We ran r2SCAN meta-GGA on scandium cobalt boride (ScCoB<sub>2</sub>) in Pnma and found that its elastic constant (C44) is 182 GPa, its elastic constant (C55) is 146 GPa and its elastic constant (C66) is 131 GPa.

We ran r2SCAN+rVV10 on C30H18O6 in P-1 and found that its bulk modulus is 12 GPa.

When FeZnRb<sub>2</sub>Cs<sub>4</sub>O<sub>5</sub> in Cm is calculated with r2SCAN+U, the electron mass (along [10−1]) is 0.54 m_e and the electron mass (across that direction) is 0.42 m_e.

When NiIr<sub>3</sub> intermetallic in I4/mmm is calculated with r2SCAN meta-GGA, the absorption of a small sphere in water (400 to 700 nm) is 7.0 μm²/μm³ and the absorption of a small sphere in water (700 to 1350 nm) is 1.9 μm²/μm³.

When strontium neodymium copper sulfide (SrNdCuS<sub>3</sub>) in Pnma is calculated with r2SCAN meta-GGA, the elastic constant (C44) is 37.5 GPa, the elastic constant (C55) is 26.9 GPa and the elastic constant (C66) is 34.1 GPa.

When CoF2 in Pa-3 is calculated with r2SCAN+U, the electron density of states mass is 4.4 m_e, the effective density of conduction states at 300 K is 2.3e+20 per cm³, the distance to the next conduction band of its spin is 0.00 eV, the hole mass is 12 m_e, the hole density of states mass is 21 m_e and the effective density of valence states at 300 K is 2.4e+21 per cm³.

We ran r2SCAN+U on lanthanum magnesium titanium oxide (La<sub>4</sub>MgTi<sub>3</sub>O<sub>12</sub>) in P-1 and found that its energy above hull is 2 meV/atom and its density is 6.11 g/cm³.

We ran r2SCAN meta-GGA on La<sub>4</sub>RhPt intermetallic in P2<sub>1</sub>/m and found that its electrons per atom (filled shells, La 5d) is 2.2, its band centre from the Fermi level (filled shells, La 5d) is -1.74 eV, its electrons per atom (filled shells, La 4f) is 0.2, its band centre from the Fermi level (filled shells, La 4f) is -1.91 eV, its electrons per atom (filled shells, Rh 4d) is 8.3 and its band centre from the Fermi level (filled shells, Rh 4d) is -2.60 eV.

We ran r2SCAN meta-GGA on NbV<sub>4</sub>Mn<sub>5</sub> intermetallic in P4/mmm and found that its volume is 13.8 Å³ per atom.

When magnesium niobium molybdenum oxide (Mg<sub>2</sub>NbMoO<sub>6</sub>) in R3 is calculated with r2SCAN+U, the bulk over shear modulus is 1.99, the longitudinal sound speed is 7.76 km/s, the transverse sound speed is 4.26 km/s, the mean sound speed is 4.75 km/s, the Debye temperature is 633 K and the minimum lattice thermal conductivity is 1.8 W/(m K).

When NiPd<sub>2</sub>Pt<sub>2</sub> intermetallic in R-3m is calculated with r2SCAN meta-GGA, the nearest neighbours (Ni–Pt) is 2.60 Å and the nearest neighbours (Pd–Pd) is 2.74 Å.

When 54R-ZnS in R3m is calculated with r2SCAN with spin–orbit coupling, the valence spin splitting is 0.00 meV and the conduction spin splitting is 0.00 meV.

We ran r2SCAN with spin–orbit coupling on chromium selenide (Cr<sub>7</sub>Se<sub>8</sub>) in C2/m and found that its magnetic anisotropy constant is 0.16 MJ/m³, its magnetic anisotropy energy is 0.041 meV per magnetic atom, its magnetic anisotropy field is 0.38 T, its magnetic hardness parameter is 0.43, its bound on the energy product is 196 kJ/m³ and its spin magnetisation is 1.03 T.

When C19H16N2O4 in P1 is calculated with r2SCAN+rVV10 shifted to the HSE06 gap, the calculated onset above band gap is 0.46 eV, the onset of direct absorption at 10 per μm is 3.57 eV, the direct absorption at 589 nm is 0.00 per μm and the efficiency of an ideal solar cell 0.5 μm thick by direct absorption is 1.9 %.

We ran r2SCAN meta-GGA on TaCrRh<sub>6</sub> intermetallic in P4/mmm and found that its states at the Fermi level is 0.74 per eV per atom.

When cesium rubidium gold hydride (CsRbAuH<sub>3</sub>) in P6<sub>3</sub>/mmc is calculated with r2SCAN meta-GGA, the mean Bader charge (Cs) is 0.78 e, the mean Bader charge (Rb) is 0.79 e, the mean Bader charge (Au) is -0.34 e and the mean Bader charge (H) is -0.41 e.